Calculated properties

The initial uptake of (2,4-dimethylpentadienyl)(ethylcyclopentadienyl)ruthenium after the inhibitor ethanol (100 Pa; a layer with a one-molecule gap in each cell wherever it stays) on bare TiN(100) surface versus an amorphous SiO2 surface with 4.1 OH per nm² (precursor pressure at the surface 10 Pa) was studied in transition-state theory on rev-vdW-DF2//r²SCAN+rVV10 (no better than guessing on published processes) (remark: this method missed its lab check on sticking probabilities; first steps on ideal surfaces, not a film's selectivity; one patch of a glass that a learned potential made; the limits are for a further step that takes 1 s or no time; the slab has a lower form; this approach missed its lab check on selectivity; uptake on SiO2 is rough; uptake on TiN(100) is rough), where its lower limit of the base-10 logarithm of the rate of uptake on TiN(100) relative to that on SiO2 at 150 °C equals -53.0 and its log10(r_TiN(100)/r_SiO2) upper bound (150 °C) equals -43.6.